crystal & case & theory & remark & barrier to the t-phase [meV per formula unit] \\
\hline
ZrO$_2$:La (Pca2₁, 6.25% cation-site substitution, 1.56% of O sites vacant for charge balance) & (111) layer under equibiaxial strain of -3%, one Zr$_{30}$La$_2$O$_{63}$ special quasi-random cell, domain-wall-free polarization reversal through the tetragonal phase & HSE06 on r2SCAN+rVV10 geometries & not checked against measurements; the tetragonal structure is distorted; the reversed state isn't stable & 4.0 \\
Hf$_{0.5}$Zr$_{0.5}$O$_2$:Gd (Pca2₁, 12.5% cation-site substitution, 3.12% of O sites vacant for charge balance) & (001) layer under equibiaxial strain of +2%, one Hf$_{14}$Zr$_{14}$Gd$_4$O$_{62}$ special quasi-random cell, domain-wall-free polarization reversal through the tetragonal phase & HSE06 on r2SCAN+rVV10 geometries & not checked against measurements; the tetragonal structure is distorted; the reversed state isn't stable & 21.2 \\
ZrO$_2$:Sr (Pca2₁, 6.25% cation-site substitution, 3.12% of O sites vacant for charge balance) & (111) layer under equibiaxial strain of 0%, one Zr$_{30}$Sr$_2$O$_{62}$ special quasi-random cell, domain-wall-free polarization reversal through the tetragonal phase & r2SCAN+rVV10 & not checked against measurements; the tetragonal structure is distorted; the reversed state isn't stable & 25.9 \\
Hf$_{0.5}$Zr$_{0.5}$O$_2$:Sr (Pca2₁, 6.25% cation-site substitution, 3.12% of O sites vacant for charge balance) & (111) layer under equibiaxial strain of -2%, one Hf$_{15}$Zr$_{15}$Sr$_2$O$_{62}$ special quasi-random cell, domain-wall-free polarization reversal through the tetragonal phase & r2SCAN+rVV10 & not checked against measurements; the tetragonal structure is distorted; the reversed state isn't stable & 29.9 \\